First-principles data

rev-vdW-DF2 run on CHCHCHCHCH_ads on ruthenium (0001) (remark: this method missed its lab check) finished: formation energy (against CH4(g) and H2(g)) = 3.45 eV
RPBE//rev-vdW-DF2 run on adsorbed CHCC on Al/Ni-terminated NiAl(110) (remark: the same calculation in rev-vdW-DF2 missed its lab check) finished: formation energy (against CH4(g) and H2(g)) = 6.08 eV
hybrid DFT (HSE06) run on interstitial-type H defect near the boundary of non-crystalline SiO2 on non-crystalline InGaZnO4, on the a-InGaZnO4 side, 3.5 Å from interface 1, bonds: 1 O at charge +1, 1 Ga at charge -1, Fermi level at the valence band maximum of a-InGaZnO4, chemical potential from H2 molecules (remark: one site in one model; its depth differs with its charge; not checked against measurements) finished: formation energy (charge -1) = 4.01 eV
r2SCAN+rVV10//rev-vdW-DF2 run on MoCl(ads) on Si-precovered Mo(321) with an Si areal density of 16.2 × 10^14 cm⁻², A = 1.11 nm² (remark: the same calculation in rev-vdW-DF2 missed its lab check on clean surfaces) finished: formation energy (against Mo(s), HCl(g) and H2(g)) = -1.44 eV
r2SCAN+rVV10//rev-vdW-DF2 run on CH3CH_ads on tungsten (110) (remark: the same calculation in rev-vdW-DF2 missed its lab check) finished: formation energy (against CH4(g) and H2(g)) = 0.59 eV
r2SCAN+rVV10//rev-vdW-DF2 run on carbon adatom on CO-precovered rhodium (111) (6.0 × 10¹⁴ CO per cm²), A = 1.01 nm² (remark: the same calculation in rev-vdW-DF2 missed its lab check on clean surfaces; the slab's lower magnetic state isn't used) finished: formation energy (against CH4(g) and H2(g)) = 1.70 eV, change in adsorption energy from the clean surface (positive if weaker) = 0.30 eV
r2SCAN+rVV10//rev-vdW-DF2 run on hydrogen adatom on NH-precovered iridium (111) (5.8 × 10¹⁴ NH per cm²), A = 1.03 nm² (remark: the same calculation in rev-vdW-DF2 missed its lab check on clean surfaces) finished: formation energy (against H2(g)) = -0.63 eV, change in adsorption energy from the clean surface (positive if weaker) = -0.01 eV
hybrid DFT (HSE06) run on a-InGaZnO4 containing one V_O, site-averaged (5 sites), O site coordinated by 3 In + 1 Ga, EF = E_CBM, reference ½O2 (remark: a learned potential made the glass; not checked against measurements) finished: formation energy (charge +2) = 3.55 eV
RPBE//rev-vdW-DF2 run on AlCl2 adsorbed on Al/Ir-terminated IrAl(110) (remark: the same calculation in rev-vdW-DF2 missed its lab check) finished: formation energy (against Al(s), HCl(g) and H2(g)) = -3.40 eV
r2SCAN+rVV10//rev-vdW-DF2 run on Sc(CH3CH(CH2)CH3)I2 adsorbed on Al/Sc-terminated Al3Sc(111) (remark: the same calculation in rev-vdW-DF2 missed its lab check) finished: formation energy (against Sc(s), CH4(g), HI(g) and H2(g)) = -3.31 eV
optB88-vdW//rev-vdW-DF2 run on BC/Al3Ta(110) (Al-terminated) (remark: the same calculation in rev-vdW-DF2 missed its lab check) finished: formation energy (against BH3(g), CH4(g) and H2(g)) = 1.54 eV
HISS run on substitutional Cl at the O site in a-InGaZnO with In:Ga:Zn = 4:1:1, O site whose first shell was In at 2.13, 2.18, 2.26 and 2.32 Å, electron chemical potential at the CBM, atomic chemical potentials set by ½Cl2 and ½O2 (remark: a learned potential made the glass; not checked against measurements; one site in one model; may include the glass's own relaxation) finished: formation energy (charge +1) = 2.37 eV
r2SCAN+rVV10//rev-vdW-DF2 run on SiCl_ads on nickel (111) (remark: the same calculation in rev-vdW-DF2 missed its lab check) finished: formation energy (against SiH4(g), HCl(g) and H2(g)) = -2.20 eV
HSE06 (relaxed in HSE06) run on N on O's site in amorphous In-Ga-Zn oxide (In:Ga:Zn = 1:2:1), at an O site originally bonded to Ga at 1.85 Å, Zn at 1.94 Å, In at 2.27 Å, Fermi level at the conduction band minimum, against ½N2 and ½O2 (remark: a learned potential made the glass; not checked against measurements, and a related check on crystals missed; one site in one model) finished: formation energy (charge +1) = 5.96 eV, formation energy (charge 0) = 4.38 eV, formation energy (charge -1) = 3.74 eV
RPBE//rev-vdW-DF2 run on OH adsorbed on Hf/N-terminated HfN(100) (remark: the same calculation in rev-vdW-DF2 missed its lab check; the program warned about an electronic state) finished: formation energy (against H2O(g) and H2(g)) = -1.50 eV
r2SCAN+rVV10//rev-vdW-DF2 run on CHC adsorbed on Mo/N-terminated β-Mo2N(001) (remark: the same calculation in rev-vdW-DF2 missed its lab check) finished: formation energy (against CH4(g) and H2(g)) = 2.37 eV
HISS run on F-doped amorphous In-Ga-O (one F_O, In:Ga = 1:2), O position with first-shell Ga at 1.81, 1.86 Å and In at 2.06 Å in the undefected host, EF at the CB minimum, (1/2)F2 and (1/2)O2 as energy references (remark: a learned potential made the glass; not checked against measurements; one site in one model; the ion has left its site, so it's more like an interstitial near a neutral vacancy) finished: formation energy (charge -1) = 0.35 eV
rev-vdW-DF2 run on cyclo[CH(Si)CHCHCHCH] adsorbed on Si-terminated TiSi(210) (axes b < c < a) (remark: this method missed its lab check) finished: formation energy (against SiH4(g), CH4(g) and H2(g)) = 5.27 eV
optB88-vdW//rev-vdW-DF2 run on Ti(CH3NCH2)(N(CH3)2)Cl2 adsorbed on Si-terminated C54-TiSi2(111) (remark: the same calculation in rev-vdW-DF2 missed its lab check) finished: formation energy (against Ti(s), CH4(g), NH3(g), HCl(g) and H2(g)) = -1.25 eV
r2SCAN+rVV10//rev-vdW-DF2 run on CH3CH2CH2C on the Sc/Si-terminated ScSi(010) surface (c < a < b setting) (remark: the same calculation in rev-vdW-DF2 missed its lab check; the program warned about an electronic state) finished: formation energy (against CH4(g) and H2(g)) = 3.46 eV
DFT (r2SCAN) run on O-vacancy defect near the interface between SiO2 and Si(110), 3.5 Å into the amorphous SiO2 from interface 1, site bonded to 2 Si, EF at the VBM of Si, vs. O2 molecules (remark: one site in one model; not converged with the cell's size; not checked against measurements) finished: formation energy (charge +2) = 8.73 eV
hybrid DFT (HSE06) run on V_O in a-In-Ga-Zn-O (In:Ga:Zn = 3:2:1), site-averaged (3 sites), O site coordinated by 3 In + 1 Ga, EF = E_CBM, reference ½O2 (remark: a learned potential made the glass; not checked against measurements) finished: formation energy (charge +2) = 3.40 eV
DFT (r2SCAN) run on Cl on O's site in amorphous Ga-Zn oxide (Ga:Zn = 1:1), at an O site originally bonded to Ga at 1.84 Å, Ga at 1.89 Å, Zn at 1.91 Å, Fermi level at the conduction band minimum, against ½Cl2 and ½O2 (remark: a learned potential made the glass; not checked against measurements; one site in one model) finished: formation energy (charge +1) = 2.11 eV
HSE06 (relaxed in HSE06) run on interstitial F in non-crystalline Ga-Zn oxide of metal ratio Ga:Zn = 1:2, site occupied as fluoride at defect charge -1, F sitting 1.99 and 2.12 Å from two Zn cations and 2.01 Å from one Ga, electron chemical potential at the CBM, ½F2 reference state (remark: a learned potential made the glass; not checked against measurements; one site in one model) finished: formation energy (charge -1) = -3.30 eV
DFT (r2SCAN) run on interstitial H near the interface of amorphous Al2O3 on amorphous InGaZn4O7, 1.5 Å into the amorphous Al2O3 from interface 2, bonded to 1 O at charge +1, bonded to 2 Al at charge -1, Fermi level at the VBM of amorphous InGaZn4O7, against H2 molecules (remark: one site in one model; not checked against measurements) finished: formation energy (charge 0) = 2.20 eV, formation energy (charge -1) = 2.87 eV